DFT results

CsKNa<sub>2</sub>Au<sub>4</sub> (space group #47), superlattice with 3/3 periodicity by DFT-PBE -> mean K–neighbor distance (14 nearest neighbors) 3.669 angstrom